First-principles data

lanthanum copper zinc phosphide (LaCuZnP₂) (P3m1, No. 156)
functional: PBE
mass per unit volume: 5.61 g/cm^3
decomposition energy ΔE_d (compound minus competing phases): -34 meV/atom
crystal binding energy relative to isolated atoms: 3.97 eV atom⁻¹

AsLa₂Te (R3̄m, No. 166)
functional: PBEsol
electrical resistivity due to phonon scattering at 300 K along the least resistive direction: 22.87 micro-ohm cm
maximum-to-minimum directional resistivity ratio: 1.30
phonon-limited electrical resistivity at 77 K from the Ziman formula: 4.54 micro-ohm cm
temperature coefficient of resistivity (TCR) due to electron-phonon scattering at 300 K: 0.35 % per K
Drude scattering time τ at 300 K: 14.6 fs
unscreened plasma energy ħω_p calculated with the PBEsol functional: 3.68 eV

cesium gold fluoride (CsAu₂F₇) (Aea2, No. 41)
functional: HSE06
theoretical minimum direct energy gap: 4.14 eV

BaMn2As2 (I4/mmm)
functional: r2SCAN
largest principal effective mass of holes: 1.90 m₀
splitting between the top two valence bands at the VBM: 0.25 eV
minimum CB to CB+1 separation ΔE_min around the CBM: 0.05 eV
closest approach in energy of the top valence band to the next lower band around the VBM: 0.09 eV